Computed values

formula	system	functional	remark	0 K thermochemical limit for the reaction [eV]
the gas-phase ion-pair formation e⁻ + Cr(C2Me2)(CO)4 → Cr(C2Me2)(CO)3⁻ + CO⁺ + e⁻	C2Me2: 2-butyne	B2GP-PLYP-D3(BJ)//ωB97X-D3(BJ)	not checked against measurements; spin-contaminated	14.65
gas-phase dissociative ionization e⁻ + Ti(MeCp)H3 → Ti(MeCp)H2 + H⁺ + 2 e⁻	-	B2GP-PLYP-D3(BJ)//ωB97X-D3(BJ)	not checked against measurements	16.02
gas-phase dissociative ionization e⁻ + SiCl3(OtBu) → SiCl3 + OtBu⁺ (rearranged) + 2 e⁻	-	CCSD(T)//ωB97X-D3(BJ)	not checked against measurements	11.14
dissociative electron ionisation of an isolated Sc(OAc)$_3$ molecule into Sc(OAc)$_2$⁺, neutral OAc and 2 outgoing electrons	-	ωB97M-V//ωB97X-D3(BJ)	not checked against measurements	11.40
gas-phase dissociative ionization e⁻ + IrCp(NCMe) → IrCp + MeCN⁺ + 2 e⁻	NCMe: acetonitrile	ωB97M-V//ωB97X-D3(BJ)	not checked against measurements	14.78
the gas-phase dissociative ionization e⁻ + ZrCl4(AsH3) → ZrCl4 + AsH3⁺ + 2 e⁻	-	CCSD(T)//ωB97X-D3(BJ)	not checked against measurements	9.97
gas-phase dissociative ionization e⁻ + V(SiMe3)Cl3 → V(SiMe3)Cl2 + Cl⁺ + 2 e⁻	-	ωB97M-V//ωB97X-D3(BJ)	not checked against measurements	16.53
gas-phase dissociative ionization e⁻ + NbCl4(NEtMe) → NbCl4⁺ + NEtMe + 2 e⁻	-	B2GP-PLYP-D3(BJ)//ωB97X-D3(BJ)	not checked against measurements	10.39